Calculated properties

- CdSiAsP (Cc), carriers: holes: HSE06 without spin-orbit coupling, at 300 K density of states effective mass of holes mdh from HSE06 neglecting spin-orbit interaction 0.37 m_0
- SnP2Se6 (R3), carriers: holes: HSE06 without spin-orbit coupling, at 300 K density of states effective mass of holes mdh from HSE06 neglecting spin-orbit interaction 3.74 m_0